Computed values

1. Au (Fm-3m, cubic), potassium substitutional: r2SCAN Bader charge on K 0.68 e, μ(K) 0 Bohr magnetons, V_rel 11.5 Å³, d_min(K-Au) 3.02 Å
2. amorphous NbN with one added K atom, relaxation started from the biggest holes in the network, averaged over sites: r2SCAN (remark: a learned potential made the glass) q_Bader(K) at the energy minimum 0.66 e, volume of the Bader basin of K at its resting site 14.1 Å³, magnetic moment of K at rest 0 Bohr magnetons, minimum interatomic distance to K at its resting site 2.46 Å